{"compound": "ZrTiAs2Br2", "space_group": "P2/m", "system": "sheet, 2 layers", "method": "PBE+D3(BJ)", "WF [eV]": 4.88}